With r2SCAN+SOC, we obtain for Nb2Ge in P-62m a formation energy from the elements of -0.40 eV atom⁻¹.
With GGA-PBEsol, we obtain for ZnCd3S2Se2 in R3m a formation energy from the elements of -0.49 eV atom⁻¹.
Calculations on SbTe5 in P2/m with OFR2 yield a formation energy from the elements of -0.01 eV atom⁻¹.
Calculations on MgAu2ZnGa in P3m1 with BEEF-vdW yield a formation energy from the elements of -0.29 eV atom⁻¹.
With HSE06+D3(BJ), we obtain for B2S2Te9 in C2 a formation energy from the elements of 0.24 eV atom⁻¹.
Calculations on L12 NiAu3 with HSE06 hybrid DFT yield a formation energy from the elements of 0.14 eV atom⁻¹.
Calculations on Zr2Zn2GaSn in P-6m2 with PET-OMAD-S (machine-learned potential) yield a formation energy from the elements of -0.43 eV atom⁻¹.
With GGA-PBEsol, we obtain for ordered Mg0.125Cd0.25Zn0.625O in P3m1 a formation energy from the elements of -1.47 eV atom⁻¹.
Calculations on MgCd2InPd6Si2 in R3m with mBEEF yield a formation energy from the elements of -0.56 eV atom⁻¹.
With r2SCAN meta-GGA, we obtain for Rb2Ag2TiSe4 in C222 a formation energy from the elements of -1.09 eV atom⁻¹.
With r2SCAN meta-GGA, we obtain for ZrNb3C2P2 in P3m1 a formation energy from the elements of -1.02 eV atom⁻¹.
With PET-OMat-S (machine-learned potential), we obtain for LiCu2SbS4 in I-4 a formation energy from the elements of -0.43 eV atom⁻¹.
With SCAN+rVV10, we obtain for Si5Ge3Sn2 in R3m a formation energy from the elements of 0.11 eV atom⁻¹.
Calculations on Pt3TeS4Se in R3 with r2SCAN+rVV10 (remark: doubtful: it includes the strain energy of another functional's geometry) yield a formation energy from the elements of -0.46 eV atom⁻¹.
Calculations on BaCaBiAsO6 in R3 with SOGGA11 (remark: doubtful: it includes the strain energy of another functional's geometry) yield a formation energy from the elements of -1.48 eV atom⁻¹.
Calculations on HfTaTi2N4 in Pmmm with r2SCAN meta-GGA yield a formation energy from the elements of -1.70 eV atom⁻¹.
Calculations on MgScZr in P4/nmm with r2SCAN+rVV10 yield a formation energy from the elements of -0.04 eV atom⁻¹.
Calculations on Ga2Al5P4As3 in R3m with DFT-LDA (remark: doubtful: it includes the strain energy of another functional's geometry) yield a formation energy from the elements of -0.51 eV atom⁻¹.
Calculations on TaTi2AlB8 in P6/mmm with PET-OMAD-S (machine-learned potential) yield a formation energy from the elements of -0.76 eV atom⁻¹.
With r2SCAN meta-GGA, we obtain for Rh5Zn in Cmmm a formation energy from the elements of -0.08 eV atom⁻¹.
Calculations on MoPt8 in I4/mmm with PET-OMat-S (machine-learned potential) yield a formation energy from the elements of -0.21 eV atom⁻¹.
Calculations on LaAlTa2O8 in P2/m with r2SCAN+rVV10 yield a formation energy from the elements of -3.21 eV atom⁻¹.
Calculations on CaCo2O6 in P-31m with GGA-PBEsol yield a formation energy from the elements of -1.35 eV atom⁻¹.
With WC, we obtain for WZrTa2Ge2 in I4mm (remark: doubtful: it includes the strain energy of another functional's geometry) a formation energy from the elements of -0.23 eV atom⁻¹.